DFT results

HfSiC$_{2}$ (P$\bar{6}$m2) by DFT-r2SCAN -> D(E) averaged from about 0.2 eV below to about 0.2 eV above E$_{F}$ 0.158 states/eV per atom, ⟨v$_{F}$⟩ 5.045 10⁵ m/s
CuInO2 (P3m1) by DFT-PBE -> D(E) averaged from about 0.2 eV below to about 0.2 eV above E$_{F}$ 0.449 states/eV per atom, ⟨v$_{F}$⟩ 1.882 10⁵ m/s
W3Nb4 (R3m) by DFT-PBEsol -> D(E) averaged from about 0.2 eV below to about 0.2 eV above E$_{F}$ 0.962 states/eV per atom
B$_{4}$N$_{3}$Sb (Imm2) by PBE+D3(BJ) -> D(E) averaged from about 0.2 eV below to about 0.2 eV above E$_{F}$ 0.290 states/eV per atom